Computed values

Ni(CH3NC(CH3)NCH2) adsorbed on Ni/Si-terminated NiSi(010) (axes b < a < c) by rev-vdW-DF2 => r(Ni–N) within the adsorbate 1.91 Å